First-principles data

formula & space group & system & method & remark & result \\
\hline
YFe2B2 & I4/mmm & - & PBEsol & - & DOS near E$_{F}$ (about ±0.4 eV) 0.750 states/eV per atom; spin polarization P close to the Fermi level -34.12 %; largest atomic spin magnetic moment 0.660 μ_B \\
YScTaNbO$_{8}$ & P2 & - & r²SCAN & - & volumetric mass density 6.094 g/cc; mean NN distance 1.960 angstrom; a-axis length 4.986 angstrom; b lattice parameter 5.658 angstrom; c lattice constant 5.183 angstrom; conventional-cell β 93.27 ° \\
Si$_{3}$CGe$_{2}$ & P3m1 & - & PBE+D2 & - & DOS near E$_{F}$ (about ±0.4 eV) 0.135 states/eV per atom \\
Ga4As3Sb & Pmm2 & - & rSCAN & doubtful: it includes the strain energy of another functional's geometry & E$_{form}$ -0.39 eV atom⁻¹ \\
ordered Ga$_{0.4}$Al$_{0.6}$P$_{0.6}$As$_{0.4}$ & Imm2 & - & PBE & without LO-TO splitting & top zone-centre optical mode 416 cm⁻¹ \\
Ca$_{2}$NCl & R-3m & (11-20) facet, t$_{film}$ = 9.0 Å & PBE & - & EA 0.93 eV \\
MnFeAuAl & F-43m & - & PBEsol & - & DOS near E$_{F}$ (about ±0.4 eV) 0.569 states/eV per atom; spin polarization P close to the Fermi level 19.53 %; largest atomic spin magnetic moment 3.079 μ_B \\
NiSi & Pmmn & (0 1 0) facet, t$_{film}$ = 9.8 Å & LDA & doubtful: it includes the strain energy of another functional's geometry & surface energy per unit area 2.09 J/m² \\